{"formula": "Cu(100) (clean surface)", "case": "reaction Ru(tmm)(CO)3 → Ru(tmm)(CO)2* + CO* (Ru(tmm)(CO)3 = tricarbonyl(trimethylenemethane)ruthenium) at a full inhibitor layer of (dimethylamino)trimethylsilane (bound by SiMe3(NMe2) → SiC5H14N* + ½ H2; 2.0 per nm²), less one molecule per cell,, 1.01 nm² cell", "xc": "r²SCAN+rVV10", "QTAIM charge of the reacting Cu atom at the transition state [e]": 0.17, "QTAIM charge of the reacting Ru atom at the transition state [e]": 0.58, "QTAIM charge of the reacting C atom at the transition state [e]": 0.74}